Calculated properties

| compound | symmetry | case | method | remark | result |
|---|---|---|---|---|---|
| NbW3Mo8 | Cmmm | V substituting for Mo (next to 6 Mo and 2 Nb), 4.17% V | HISS | doubtful | density of states within about 0.4 eV of the Fermi level 0.372 states/eV per atom |
| AlFe₂Ba₃O₉ | P3̄m1 | - | DFT (LDA) | - | density of states within about 0.4 eV of the Fermi level 0.303 states/eV per atom; spin polarisation near the Fermi level 6.15 %; largest spin moment on one atom 2.708 μB |
| (001) TiSiGe surface | P2/c | 4.2 Å slab | DFT (LDA) | - | calculated band gap 0.00 eV |
| SrCF | C2/m | B_C defect, 1 in every 8 substituted | mBJ | - | calculated widest gap near the Fermi level 3.832 eV; calculated gap between filled and empty levels 3.832 eV |
| Al₃RhRu₂ | P4/mmm | Ag_Rh defect, 1 in every 4 substituted | DFT-r2SCAN | - | substitution energy 1.76 eV |
| Ti2NbMo3 | Amm2 | (010) surface, 6.5 Å film | DFT-PBEsol | - | work function 4.54 eV |
| Pd₄MgCa₂Sb₃ | P4̄m2 | Sr_Ca defect, 1 in every 8 substituted | DFT-r2SCAN | - | density of states within about 0.4 eV of the Fermi level 0.438 states/eV per atom |
| MoHfN₂ | P312 | vanadium dopant on a molybdenum site (site 3 of 3), 1 in every 9 substituted | DFT-r2SCAN | - | density of states within about 0.4 eV of the Fermi level 0.335 states/eV per atom |
| Hf3ZrBi2As2 | P3m1 | - | DFT-PBEsol | - | bulk modulus 113 GPa |
| Zn2SeTe | Pmm2 | P substituting for Se (site 2 of 2), 1 in 6 | PET-OMat-S+D3(BJ) (machine-learned potential) | - | substitution energy 1.31 eV |
| Ca2Cu3Zn | P63/mmc | (10-10) surface, 4.6 Å film | DFT-PBEsol | - | density of states within about 0.2 eV of the Fermi level 0.588 states/eV per atom |
| (001) Sn₂In₂Ag₃ surface | C2/m | 9.6 Å slab | rev-vdW-DF2 | - | work function 4.36 eV |
| (001) Cu₂Au surface | I4₁/amd | 17.2 Å slab | HISS | - | work function 4.75 eV |
| Co2PtNi3 | Amm2 | (010) surface, 3.9 Å film | DFT-HSE06 | doubtful: the run may have ended in a false, metastable or unconverged electronic or spin state | magnetic moment 1.22 μB per atom |
| PbLi₂GeSe₄ | I4̄2m | neutral Pb_Se defect, supercell size: 32 atoms | DFT-PBEsol | - | mean outward shift of the defect site's first shell of neighbours 0.603 Å; largest shift of a host atom 1.175 Å |
| CuTiGeSi | P4/nmm | neutral Cu_Si defect, supercell size: 32 atoms | EV93 | - | density of states within about 0.4 eV of the Fermi level 0.480 states/eV per atom |
| TiMn2S6 | - | neutral Mn vacancy in a sheet, 27-atom cell | DFT-HSE06 | doubtful | ionization energy 6.15 eV |
| (101̄0) InAgSr surface | P6̄2m | 20.2 Å slab | r2SCAN+SOC | doubtful: it includes the strain energy of another functional's geometry | surface energy 0.72 J/m² |
| L12 Ni3Sn | - | Re substituting for Sn, 1 in 8 | SCAN+rVV10 | - | density of states within about 0.4 eV of the Fermi level 0.662 states/eV per atom |
| Mg₃BN₃ | P4/mmm | Pb_B defect, 1 in every 8 substituted | PET-OMat-S (machine-learned potential) | - | substitution energy 6.79 eV |
| (112̄0) V₂BaF₆ surface | P3̄1m | 5.5 Å slab | DFT-HSE06 | not the ground state | mean distance to the nearest neighbour 2.063 Å; distance between the film's outermost nuclei 4.420 Å; shortest distance between two atoms 1.962 Å |
| (010) Pb₃S₂Se surface | P2₁/m | 8.4 Å slab | DFT-HSE06 | - | calculated smallest direct gap 2.067 eV |
| La6PtSe5 | C2/m | neutral Se vacancy (site 3 of 3), 36-atom cell, from the pure elements | DFT-r2SCAN | - | formation energy 5.21 eV |
| (100) Ni₄Pd₄Rh surface | I4/mmm | 7.9 Å slab | PET-OMat-S (machine-learned potential) | - | surface energy 1.77 J/m² |
| As | P3̄m1 | 2D sheet, 4L | OFR2 | - | ionization energy 4.51 eV |
| ZnMg₂Ba₃ | P4/mmm | neutral Znᵢ defect, supercell size: 24 atoms | DFT (LDA) | - | density of states within about 0.4 eV of the Fermi level 0.817 states/eV per atom |
| (010) Pd₂Se₃ surface | Pbcn | 6.5 Å slab | DFT-PBEsol | - | calculated band gap 0.00 eV |
| Hf₃YN₄ | P6₃/mmc | neutral V_Hf defect (site 1 of 2), supercell size: 48 atoms | vdW-DF2 | - | density of states within about 0.4 eV of the Fermi level 0.251 states/eV per atom |
| TaNb14Sn | P4/mmm | neutral Nb vacancy (site 1 of 5), 32-atom cell, from the pure elements | DFT-PBEsol | - | formation energy 2.79 eV |
| ZrIr2Cu | P4/mmm | Au substituting for Ir, 6.25% Au | DFT-r2SCAN | - | density of states within about 0.4 eV of the Fermi level 0.586 states/eV per atom |
| (112̄0) K₂FrH₃ surface | P3̄m1 | 6.2 Å slab | DFT-r2SCAN | - | ionization energy 3.33 eV |
| Zr₂Hf₅C₃N₄ | Cm | Se_N defect (site 3 of 4), 1 in every 12 substituted | MACE-MPA-0 (machine-learned potential) | - | substitution energy 3.33 eV |